First-principles data

compound  symmetry  functional  result
K2VP2S7  C2/m, monoclinic  r2SCAN+rVV10 shifted to the HSE06 gap  refractive index n at 19° from [100] (λ = 589 nm) 2.14; index of refraction along b at a wavelength of 589 nm 2.41; principal refractive index at 589 nm (axis inclined 39° to c) 2.58
C5H8N2O3  P21, monoclinic  r2SCAN+rVV10 shifted to the HSE06 gap  principal refractive index at 589 nm (axis inclined 42° to c) 1.53; refractive index n at 42° from [100] (λ = 589 nm) 1.65; index of refraction along b at a wavelength of 589 nm 1.80
Sr2Ir3CuAs4  P-4m2  r2SCAN  D(E_F) 0.53 per eV per atom
Ba2Pd4InSb3  P-4m2, tetragonal  r2SCAN  avg. Bader vol. (Ba) 26.0 Å³; avg. Bader vol. (Pd) 22.7 Å³; avg. Bader vol. (In) 22.0 Å³; avg. Bader vol. (Sb) 26.5 Å³